Simulation summary

With HSE06@PBE, we obtain for the (010) facet of InGa₂P₃ [#44] (11.8 Å slab) an EA of 4.18 eV.
Calculations on neutral H in an interstitial position in potassium chromite [#12] (pure-element reservoirs, 32-atom supercell) with PBE yield a defect formation enthalpy ΔH_f of 2.01 eV.
With MACE-MPA-0 (machine-learned potential), we obtain for FeMoSi₂ [#4] a lowest optical phonon frequency at Γ (imaginary shown as negative) of 117.5 cm^-1.
Calculations on a sheet of Pb₂SeSO₆ with r²SCAN yield a harmonic average of the effective mass of holes over crystal directions of 8.636 m₀.